Compound; Space group; Case; Functional; Result
Ba3SnO; Imma; P substituting for O, 25% P; DFT (PBEsol); "average distance from the dopant site to its 6 nearest neighbors 2.988 Å; ΔV/V (per-atom volumes) 7.668 %"
scandium silver arsenide (ScAgAs₂); P4/nmm; -; r²SCAN+SOC; electronic density of states near the Fermi level (within about 0.2 eV) 0.278 states/eV per atom